Computed values

crystal & case & theory & remark & mixing energy relative to isostructural Bi$_{4}$S$_{3}$Se$_{3}$ and Sb$_{4}$S$_{3}$Se$_{3}$ sheets [meV per atom] \\
\hline
Bi$_{3}$Sb$_{5}$S$_{6}$Se$_{6}$ & 2D form & PET-OMat-S (machine-learned potential) & doubtful: it includes the strain energy of another functional's geometry & -2.659 \\